Simulation summary

When the (301) surface of Ta3Co3GaSiAs in C222 (no spin) is calculated with DFT-r2SCAN, the workfunction is 4.36 eV.
We ran DFT-r2SCAN on a (20-25)-oriented surface of boron carbide (B13C2) and found that its specific surface energy is 2.86 J/m².
When Ti2GaGeC in Pnma is calculated with DFT-r2SCAN, the E_form is -0.68 eV per atom.
When β-SeO2 is calculated with r2SCAN+rVV10, the self-trapped hole level depth is 1.38 eV and the hole self-trapping energy is 0.43 eV.
When CH3NH3TlGe2Cl5F in P1, #1 is calculated with DFT-HSE06, the theoretical direct band gap is 3.74 eV.
When KAuC in Cmcm, #63 is calculated with DFT-r2SCAN, the B0 is 37 GPa.
We ran DFT-r2SCAN on Ba3MgAu5 in Pmmn and found that its crystallographic density Dx is 9.06 g/cm³, its ΔE vs. competing phases is 7 meV per atom, its cohesive energy per atom is 3.53 eV per atom and its D(EF) is 0.48 per eV per atom.
We ran r2SCAN+D4 on 1T-TiTe2 in P-3m1, #164 and found that its E_form is -0.83 eV per atom. Experiment gives TiTe2 (P-3m1) a formation enthalpy of -50.9 kcal/mol.
When KLiCuPO4 in P3_2, #145 is calculated with DFT-HSE06, the net magnetization is 0.00 Bohr magnetons per atom.
When SrGeO3 in Pm-3m, #221 is calculated with DFT-r2SCAN, the crystallographic density Dx is 6.27 g/cm³, the ΔE vs. competing phases is 77 meV per atom and the cohesive energy per atom is 5.25 eV per atom. As measured, SrGeO3 (triclinic, P-1) has a density of 4.47 g/cm³ (direct density measurement).
When CdIn2GeN4 in Pmn2_1, #31 is calculated with DFT-r2SCAN, the net magnetization is 0.00 Bohr magnetons per atom.
We ran DFT-r2SCAN on the (02-21) surface of Zr2TaRe3 in R-3m and found that its workfunction is 3.90 eV.
We ran DFT-r2SCAN on a (11-23)-oriented surface of Zr2W3Re in R-3m, #166 and found that its specific surface energy is 3.16 J/m².
We ran DFT-r2SCAN on ScAuSi in P-6m2, #187 and found that its crystallographic density Dx is 8.46 g/cm³, its ΔE vs. competing phases is -57 meV per atom, its cohesive energy per atom is 4.83 eV per atom and its D(EF) is 0.12 per eV per atom.
When PbMg24Zn7O32 in Pm-3m, #221 is calculated with the study of doping limits (r2SCAN, against HSE06's band edges), the p-type doping limit relative to the valence band maximum is -0.59 eV and the EC − EF at the n-type doping limit is 3.75 eV.
We ran vdW-DF3-opt2 on As2P9 in C2/c and found that its crystallographic density Dx is 2.89 g/cm³ and its ΔE vs. competing phases is 30 meV per atom.